With HSE06, we obtain for V_O in cubic In2O3 (charge +2) (remark: a lower structure may have been missed; this charge state may not be the stable one) a distance from the vacant site to In (the nearest In) of 2.32 Å, a distance from the vacant site to In (the 2nd nearest In) of 2.37 Å, a distance from the vacant site to In (the 3rd nearest In) of 2.39 Å, a distance from the vacant site to In (the 4th nearest In) of 2.49 Å, a distance from the vacant site to O (the nearest O) of 2.53 Å and a distance from the vacant site to O (the 2nd nearest O) of 2.61 Å.